Simulation summary

MnHfF6 in Fm-3m, neutral Hf-on-Mn antisite, 32-atom cell by r2SCAN+rVV10 (remark: doubtful: the run may have ended in a false, metastable or unconverged electronic or spin state) → calculated width of the largest electronic gap close to E<sub>F</sub> 3.454 eV, calculated E<sub>LUMO</sub> − E<sub>HOMO</sub> 0.000 eV